With r2SCAN+rVV10, we obtain for the etch step (*O)3Ge(OH) + HF(g) → (*O)3GeF + H2O(g) (HF replacing OH; Ge in place of the reacting Si atom) on SiO2(101) surface in the α-cristobalite phase with a silanol number of 4.9 OH/nm² (single silanols) (supercell cross-section 1.63 nm²) (remark: charges from the smooth valence density) a Bader effective charge of the reacting Ge atom at the reaction's saddle point of 2.58 e, a Bader effective charge of the reacting O atom at the reaction's saddle point of -1.31 e, a Bader effective charge of the reacting F atom at the reaction's saddle point of -0.74 e and a Bader effective charge of the reacting H atom at the reaction's saddle point of 0.70 e.

Calculations on the reaction Ru(s) + RuO4(g) → 2 RuO2(s) with rev-vdW-DF2 (remark: this method missed its lab check, putting depositions too far uphill) yield a ΔE_elec of reaction of -3.74 eV, a reaction free energy ΔG(T = 200 °C, pi = 1 bar for each gas) of -2.61 eV, a reaction free energy ΔG(T = 300 °C, pi = 1 bar for each gas) of -2.39 eV and a reaction free energy ΔG(T = 400 °C, pi = 1 bar for each gas) of -2.17 eV.

Calculations on gaseous InO(OH) (name: hydroxooxoindium) with ωB97M-V without VV10//ωB97X-D3(BJ) (remark: not checked against measurements) yield a mean static electronic polarizability volume α′ of 6.45 Å³.

With transition-state theory on r2SCAN+rVV10, we obtain for the reaction Ru(EtCp)2 → C14H17Ru* + H* (by C-H scission; Ru(EtCp)2 = bis(ethylcyclopentadienyl)ruthenium) on Mo native oxide, modeled as a-MoO3 with 4.1 OH/nm² (1.46 nm² supercell, gas pressure 10 Pa) (remark: this method missed its lab check on sticking probabilities; a by-product's leaving isn't counted; a lower path may exist; an electron probably moves on adsorption; its electronic state is in doubt; one patch of a glass that a learned potential made; the adsorbed molecule is an ion; the product can fall back, so it assumes a further step that takes 1 s; with estimated vibrations) a log10 of the net rate per site in s⁻¹ at 150 °C, ignoring competing reactions of -6.0, a log10 of the net rate per site in s⁻¹ at 250 °C, ignoring competing reactions of -2.9, a log10 of the net rate per site in s⁻¹ at 350 °C, ignoring competing reactions of -3.8 and a log10 of the net rate per site in s⁻¹ at 450 °C, ignoring competing reactions of -5.2.

Calculations on the reaction CH3CNHCH2* → CH3CNCH2* + H* on Ni/Si-terminated NiSi(111) with r2SCAN+rVV10//rev-vdW-DF2 (remark: the same calculation in rev-vdW-DF2 missed its lab check) yield an activation barrier relative to the adsorbed reactant of 1.03 eV.

With r2SCAN on r2SCAN+rVV10 geometries, we obtain for an isolated slab with 8 metal-atom layers built from bulk ferroelectric Pca21 ZrO2 in the (110) orientation (polar c axis, coverage of 3 NH3 per 37 Å² on each face) (remark: not checked against measurements; some molecules are loosely bound and turn easily; sensitive to the arrangement of H) an absolute electrostatic potential energy difference between the vacuum regions on either side of the slab of 0.01 eV.

With LAK on r2SCAN geometries, we obtain for a Ga atom (bonded to 4 O; 3.61 Å from the defect) at an O vacancy (charge +2; the missing O was bonded to 1 Ga and 3 Zn; nearest metals Ga at 2.3 Å, Zn at 2.6 Å, Zn at 3.1 Å, Zn at 3.5 Å and Ga at 3.6 Å) in a-InGaZnO4 at a low density of 5.53 g/cm³ (remark: such values missed their lab check; a learned potential made the glass) a ⁷¹Ga quadrupole coupling C_Q (eQV_zz/h) of -22.3 MHz.

With r²SCAN, we obtain for interstitial F next to interstitial H in bixbyite In2O3 (space group Ia-3) (in its lowest form at each charge) (remark: not checked against measurements) a lowest principal value of the force dipole tensor at defect charge q = 0 (positive when it dilates the crystal) of 5.8 eV, a middle principal value of the elastic dipole tensor Pij at q = 0 (positive = expands the crystal) of 11.1 eV and a largest principal value of the elastic dipole tensor in charge state 0 (positive for lattice expansion) of 14.0 eV.

Calculations on CH3F* on W(110) with r2SCAN+rVV10//rev-vdW-DF2 (remark: the same calculation in rev-vdW-DF2 missed its lab check on binding energies) yield a harmonic Gibbs free energy of adsorption at 10 Pa and 200 °C of 0.59 eV, a harmonic Gibbs free energy of adsorption at 10 Pa and 300 °C of 0.80 eV and a harmonic Gibbs free energy of adsorption at 10 Pa and 400 °C of 1.00 eV.

With DD-r2SCAN, we obtain for Li in an interstitial position in m-hafnium oxide (total magnetic moment 1 μB for q = 0 and 0 μB for q = -1) (remark: one charge is never the lowest (negative U); the host also self-traps holes; such values missed their lab check) a photon energy of vertical emission on hole capture at charge -1, if radiative of 5.06 eV.

With HSE06, we obtain for Hf on Ge's site in α-quartz GeO2 (space group P3121) (in its lowest form at each charge) (remark: the supercell may bias an open shell's anisotropy; not checked against measurements) a thermodynamic transition level ε(+1/0) relative to the valence band maximum at a hydrostatic volumetric strain of -1.5% of 0.192 eV, a thermodynamic transition level ε(+1/0) relative to the valence band maximum at a hydrostatic volumetric strain of +1.5% of 0.157 eV, a defect level E(+1/0) − Ev, (001) biaxial strain of -2% of 0.207 eV, a defect level E(+1/0) − Ev, (001) biaxial strain of +2% of 0.125 eV, a (+1/0) charge transition level above the VBM at -1% strain under uniaxial stress along [100], most favorable defect orientation of 0.185 eV and a (+1/0) charge transition level above the VBM at +1% strain under uniaxial stress along [100], most favorable defect orientation of 0.167 eV.

Calculations on the reaction Si-H* + SiMe3(NMe2) → Si-SiMe3* + HNMe2 (SiMe3(NMe2) = (dimethylamino)trimethylsilane) on Si(100)-(2×1), with one H on each dimer atom (1.18 nm² cell) with r2SCAN+rVV10 (remark: not checked against measurements) yield an energy of the adsorbed products relative to the separated reactants of -0.19 eV, a net reaction energy with reactants and products at infinite separation of 0.11 eV and an energy of desorption of the volatile product of 0.29 eV.